First-principles data

Crystal & Space group & System & Method & Remark & Relative energy vs. the P6/mmm ordering with 60% heteroatomic pairs [meV per atom] \\
\hline
Pd3InSn2 & P6/mmm & P6/mmm order with 30% unlike pairs & revTPSS & doubtful: it includes the strain energy of another functional's geometry & 23.06 \\
Ru$_{3}$GaGe$_{2}$ & P$\bar{6}$m2 & - & HSEsol & doubtful: it includes the strain energy of another functional's geometry & 105.5 \\